In the lab, unstrained Mn3Ge (D0_22, I4/mmm) shows a saturation moment per atom of 0.23 μB (298 K, composition Mn3.4Ge). Within LDA (VWN), hexagonal Mn₃Ge (+2.4% biaxial strain in the (0001) plane) is found to have a net moment of 2.2 μB/atom.